First-principles data

Within HSE06 hybrid DFT, V_C near the interface of SiO2 on the 4H polytype of SiC, (1-100) face (site bonded to 1 O + 3 Si, 4H-SiC region, 0.2 Å from interface 2) (remark: one site in one model; the defect moves or rebonds away from this site; includes a wider rearrangement of the stack; this method missed its lab check) is found to have a disproportionation energy U_eff for 2 D^q → D^(q+1) + D^(q−1), q = +1 of -0.45 eV, a disproportionation energy U_eff for 2 D^q → D^(q+1) + D^(q−1), q = 0 of 3.97 eV and a disproportionation energy U_eff for 2 D^q → D^(q+1) + D^(q−1), q = -1 of -0.43 eV.